Formula, System, Method, Remark, Molecular ΔE_ads (negative for binding) [eV]
amorphous SiO2 with 4.1 OH per nm², "Mo(CO)6 adsorbed on a full inhibitor layer of pivalic acid (bound by tBuCOOH + OH* → C5H9O2* + H2O; 2.8 per nm²), less one molecule per cell,, 1.45 nm² cell", rev-vdW-DF2//r2SCAN+rVV10, not checked against measurements; one patch of a glass that a learned potential made; the slab has a lower form, -0.58
amorphous Si3N4 with 4.3 NH2 and 4.3 NH per nm², "tetrakis(dimethylamido)hafnium adsorbed on a full inhibitor layer of butanoic acid (bound by nPrCOOH + NH2* → C4H7O2* + NH3; 4.3 per nm²), less one molecule per cell,, 1.16 nm² cell", optB88-vdW//r2SCAN+rVV10, not checked against measurements; one patch of a glass that a learned potential made; the slab has a lower form, -0.97
bare (110) face of tungsten, "butylsilane adsorbed, supercell area of 1.13 nm²", rev-vdW-DF2//r2SCAN+rVV10, this method missed its lab check on desorption, -3.04
bare (0001) face of ruthenium, "MoCl5 adsorbed on a full inhibitor layer of acetylacetone (enol) (bound by Hacac → C5H7O2* + ½ H2; 2.5 per nm²), supercell area of 1.57 nm²", optB88-vdW//r2SCAN+rVV10, "not checked against measurements; it binds more strongly between the inhibitors; the adsorbed precursor is ionized, so this holds only at about one per cell", -1.78
clean TiN(100), "methanesulfonic acid adsorbed, supercell area of 1.16 nm²", optB88-vdW//r2SCAN+rVV10, not checked against measurements, -0.92
"amorphous WO₃ surface bearing 4.1 OH groups per square nanometer, a model of the native oxide on W metal", "HfI4 adsorbed, supercell area of 1.46 nm²", HSE06-D3(BJ)//r2SCAN+rVV10, not checked against measurements; one patch of a glass that a learned potential made, -1.66
bare (110) face of molybdenum, "Mo(CO)6 adsorbed on a full inhibitor layer of acetylacetone (enol) (bound by Hacac → C5H7O2* + ½ H2; 3.3 per nm²), less one molecule per cell,, supercell area of 1.54 nm²", optB88-vdW//r2SCAN+rVV10, not checked against measurements, -0.64
"Cu₂O(100) with bridging OH at an areal density of 5.6/nm², standing in for copper's native oxide", "bis(ethylcyclopentadienyl)ruthenium adsorbed on a full inhibitor layer of ethanol (bound by EtOH + OH* → C2H5O* + H2O; 5.6 per nm²), supercell area of 1.43 nm²", optB88-vdW//r2SCAN+rVV10, not checked against measurements, -0.78